Simulation summary

Formula & Space group & Case & Method & Remark & Result \\
\hline
amorphous In-Ga-Zn oxide (In:Ga:Zn = 2:3:1) & - & Ga atom (bonded to 4 O at 1.79 to 1.88 Å) (the lower in coupling of 2 such), defect-free, quenched sample 2 & r2SCAN meta-GGA & such values missed their lab check; a learned potential made the glass & ⁷¹Ga quadrupolar coupling constant C_Q -23.1 MHz; quadrupolar asymmetry 0.30 \\
wurtzite AlN with Gd on 16.7% of the cation sites & - & (0001) film at -2% biaxial strain, one quasi-random Al40Gd8N48 cell, single domain & DFT (PBEsol) & the same calculation in r2SCAN+rVV10 missed its lab check & effective piezoelectric coefficient d$_{33}$,f of a clamped film along the film normal 4.05 pm/V \\
a-SiOₓ (x = 1.75, Si$_{40}$O$_{70}$ model) & - & reaction Si-Si + HF → Si-F + H-Si of one molecule with one Si-Si bond, one scissile bond of 2.37 Å chosen for a low-energy transition state, 3 O and 1 Si around the attacked Si, 3 O and 1 Si around the leaving Si at 107°, 110° and 112° to the scissile bond & rev-vdW-DF2 on r2SCAN+rVV10 geometries & not checked against measurements; the glass is a bond-switching model & encounter complex energy relative to the infinitely separated molecule and glass -0.39 eV \\
amorphous SiBCN network in which 8% of the atoms are hydrogen (simulation cell Si$_{28}$B$_{24}$N$_{54}$C$_{8}$H$_{10}$) & - & reaction B-C + HF → B-F + H-C of one molecule with one B-C bond, one site chosen for a low TS energy: bond length 1.55 Å, B under attack bound to 2 N and 1 C, departing C bound to 3 B and 1 Si at 93°, 99° and 105° from the bond & r2SCAN+rVV10 & the glass is a bond-switching model; this glass's gap and easiest reactions may be those of defects & zero-point energy correction to the pre-reaction complex energy (relative to the free gas and the empty glass) 0.06 eV; ZPE correction to the barrier measured from the separated reactants (free gas and empty glass) -0.06 eV; ZPE-corrected minus uncorrected reaction energy (both measured from the free gas and the empty glass) 0.09 eV \\
amorphous Al$_{2}$O$_{3}$ film surface with an areal OH density of 7.2/nm² & - & reaction O-H* + MoO2Cl2 → O-MoO2Cl* + HCl at a full inhibitor layer of acetic acid (bound by AcOH + OH* → C2H3O2* + H2O; 5.4 per nm²), less one molecule per cell,, simulation cell cross-section 1.11 nm² & r2SCAN+rVV10 & not checked against measurements; one patch of a glass that a learned potential made; the reference layer relaxed to a lower form; the slab has a lower form & E$_{TS}$ relative to the separated reactants 0.28 eV; activation energy E$_{a}$ referenced to the adsorbed state 1.45 eV; reaction energy from the separated reactants to the adsorbed products -0.26 eV; reaction energy from the separated reactants to the separated products 0.26 eV \\
Pb$_{2}$ZrTiO$_{6}$ (lead zirconate titanate 50/50) & R3m & $\mathrm{Nb_{Zr}}$ defect & DD-RSH-CAM & less sure for a partly filled d or f shell; this method missed its lab check & (0/+) level relative to the valence band maximum 3.24 eV; (0/+) level's depth below the conduction band minimum 1.15 eV \\
the aqueous cleavage of the Si-N bond of Si(NH2)2(OH)-NHSiH3 (a cluster model of silicon nitride) by water & - & 3 further explicit waters, in pure water, associative path & r2SCAN-D4/SMD//B3LYP-D4 & this method missed its lab check; ωB97M-V's Si-N barriers are far below those from measured etch rates & maximum Gibbs energy rise from the reactants or any minimum to a later transition state at 25 °C 52.8 kJ mol⁻¹; base-10 logarithm of the per-bond Eyring rate (s⁻¹) in neat water at 25 °C 3.5 \\
bixbyite diindium trioxide & Ia$\bar{3}$ & diffusion of interstitial lanthanum, path: the lowest for long-range travel, charge +3 & HSE06 hybrid DFT & not checked against measurements & migration energy 2.25 eV; migration volume (positive if pressure raises the barrier) 10.5 Å3; strain derivative of the migration barrier for biaxial strain in the (001) plane (tensile positive), minimum over orientations -196 meV/%; dE_m/dε for in-plane biaxial strain, (001) plane (ε > 0 in tension, max. over orientations) -6 meV/%; smallest signed change in migration barrier per unit tensile strain over all orientations, uniaxial stress along [110] -114 meV/%; upper limit over orientations of the slope of hopping barrier versus tensile strain, uniaxial loading along [110] 69 meV/% \\
gas-phase formation of SiH(OCH$_{3}$)$_{3}$ and BH$_{2}$OCH$_{3}$ from Si(OCH$_{3}$)$_{4}$ and BH$_{3}$ via ligand exchange & - & - & PW6B95-D3(BJ)//ωB97X-D3(BJ) & not checked against measurements & activation enthalpy at 298 K relative to the separated reactants on the singlet surface -5.3 kJ mol⁻¹ \\
amorphous HfO$_{2}$ film surface with an areal OH density of 6.7/nm² & - & reaction O-H* + Ru(cymene)(chd) → O-Ru(chd)(cymene·H)* (Ru(cymene)(chd) = (1,3-cyclohexadiene)(p-cymene)ruthenium), supercell area 1.19 nm², p$_{gas}$ = 10 Pa & transition-state theory on HSE06-D3(BJ)//r2SCAN+rVV10 & r2SCAN+rVV10 missed its lab check on sticking probabilities; a lower path may exist; one patch of a glass that a learned potential made; with estimated vibrations & log k (base 10, k in s⁻¹) for the surface reaction from the adsorbed state at 250 °C -6.1 \\
one Zr atom on a free-standing pristine NbS$_{2}$ monolayer with the trigonal prismatic 1H structure & - & - & RPBE on rev-vdW-DF2 geometries & not checked against measurements & barrier to cross the sheet from its landing position 3.38 eV \\
densified a-SiO$_{2}$ & - & reaction Si-O + H2O → Si-OH + H-O of one molecule with one Si-O bond, attack on Si bonded to 4 O, cleaving one 1.64 Å bond to O that bridges 2 Si at 123°, site chosen for low product energy & r2SCAN on r2SCAN+rVV10 geometries & not checked against measurements; the glass is a bond-switching model & encounter complex energy relative to the infinitely separated molecule and glass 0.15 eV \\
hydrogen adatom layer on the HfN(100) surface exposing both hafnium and nitrogen & - & cell cross-section 1.03 nm^2 & harmonic free energies on rev-vdW-DF2 & not checked against measurements; rough, and ignores reactions & equilibrium adlayer density at 200 °C in 10 Pa H$_{2}$ 0.0 per nm²; equilibrium adlayer density at 300 °C in 10 Pa H$_{2}$ 0.0 per nm²; equilibrium adlayer density at 400 °C in 10 Pa H$_{2}$ 0.0 per nm² \\
bond cleavage in MoO(NH$_{3}$)Cl$_{2}$* yielding MoO(NH$_{2}$)Cl$_{2}$* and H* on the Mo/N-terminated (001) facet of β-phase Mo$_{2}$N & - & - & r2SCAN+rVV10//rev-vdW-DF2 & the same calculation in rev-vdW-DF2 missed its lab check & activation barrier relative to the adsorbed reactant 0.80 eV \\
4H-carborundum & - & $\mathrm{Ag_{i}}$ defect, total magnetic moment 1 μB for q = +2 and 0 μB for q = +1, metastable configuration at q = +1 & r2SCAN meta-GGA & this method missed its lab check & (+/2+) level relative to the valence band maximum 0.30 eV; (+/2+) level's depth below the conduction band minimum 2.31 eV \\
a-InGaO (In:Ga = 1:1) & - & O atom (neighbours Ga at 1.87 Å (which has 4 O), Ga at 1.97 Å (5 O), In at 2.11 Å (3 O); 3.3 Å from the defect) at an O vacancy holding one H (charge 0; as H on metal; the missing O was bonded to 3 Ga; nearest metals Ga at 1.8 Å, In at 2.0 Å, Ga at 2.7 Å, Ga at 3.3 Å and Ga at 3.4 Å) & HSE06 on r2SCAN geometries & a learned potential made the glass; this form is never the stable one in HSE06 & s-channel spin population in the atom's projector augmented-wave sphere 0.003 electrons; p-orbital spin population in the atom's PAW sphere 0.053 electrons \\
S in place of one Ni atom 4.0 Å below the ferromagnetic Ni(111) surface & - & - & rev-vdW-DF2 & - & height of the sulfur atom over the uppermost atoms of the pristine surface -4.05 angstrom; off-site relaxation distance of sulfur 0.22 angstrom; d$_{min}$(S–Ni) 2.29 angstrom; partial charge on S from Bader analysis -0.51 e; change in the slab's magnetic moment -1.6 μB; maximum host-atom displacement Δr$_{max}$ 0.04 angstrom \\
ReAl12 & Im-3 & r2SCAN structure & PBEsol + Boltzmann transport with a constant mean free path & the same calculation in r2SCAN missed its lab check & initial slope dρ_H/dB of the ordinary Hall resistivity at 295 K (negative if electron-like) 8.55 ×10⁻¹⁰ m³/C \\
scandium-doped wurtzite AlN (45.8% of cation sites) & - & no applied stress, one SQS realization with cell contents Al$_{26}$Sc$_{22}$N$_{48}$ & DFT (PBEsol) & - & cell length a 3.364 angstrom; lattice constant c 4.809 angstrom \\
Si-terminated Mo$_{3}$Si(110) with one Mo atom 1.5 Å below the surface replaced by Zn & - & Zn moves off-site on relaxation & BEEF-vdW on rescaled rev-vdW-DF2 geometries & the same calculation in rev-vdW-DF2 missed its lab check on pure metals & ΔE$_{sub}$ (Zn from Zn(s), Mo to Mo(s)) 1.04 eV; seg. energy (ref. like site at depth 4.1 Å, negative favors this site) -0.66 eV \\
amorphous InGaZnO$_{4}$ & - & O atom (bonded to 2 In and 1 Ga; 2.80 Å from the defect) at interstitial H (charge -1; as H on metal; nearest metals Ga at 1.8 Å, In at 2.0 Å, Ga at 2.9 Å, In at 2.9 Å and In at 3.0 Å) & r2SCAN meta-GGA & not checked against measurements; a learned potential made the glass; usually not the lowest form at this charge; without the cell's charged background, about 0.2 eV higher per unit of positive charge; with the core hole its sign may differ & initial-state oxygen 1s core-electron binding energy minus its mean value in the film without defects -0.32 eV; O 1s binding energy shift in the initial-state approximation, relative to the same atom without the defect -0.19 eV \\
lanthanum-doped wurtzite GaN (16.7% of cation sites) & - & (0001) film, -2% biaxial strain, one Ga$_{40}$La$_{8}$N$_{48}$ SQS, single-domain & r2SCAN+rVV10 & not checked against measurements & elastic constant C$_{11}$ 280 GPa; elastic constant C$_{12}$ 151 GPa; elastic constant C$_{13}$ 114 GPa; elastic constant C$_{33}$ 311 GPa; elastic constant C$_{44}$ 60 GPa \\
sinoite (disilicon dinitride oxide) & - & $\mathrm{N_{O}}$–$\mathrm{V_{O}}$ complex, charge +2, spin 1/2, about Cs symmetry, nucleus: N with 2 Si at 1.68 Å, part of the defect and with the most spin & PBEsol on HSE06 geometries & - & a$_{iso}$(¹⁴N) 18.4 MHz; dipolar hyperfine coupling T of ¹⁴N (A∥ = A$_{iso}$ + 2T) 30.5 MHz; e²Qq/h (¹⁴N) 4.23 MHz; N↑ − N↓ in the atom's Voronoi cell 0.669 electrons \\
ethylenediamine-assisted Ge–Si hydrolysis step in the aqueous etching of SiGe (modeled by the Ge(SiH$_{3}$)(OH)$_{2}$-SiH$_{3}$ cluster) & - & associative pathway, 3 additional explicit waters, etchant concentration 1 mol/L & r2SCAN-D4/SMD//B3LYP-D4 & this method missed its lab check; in ωB97M-V/SMD it lies below a neighboring minimum, so is no barrier from that side & Gibbs free energy difference ΔG at 25 °C of transition state 1 (Ge-O formation accompanied by H transfer) with respect to the sum of the isolated reactants 27.5 kJ mol⁻¹ \\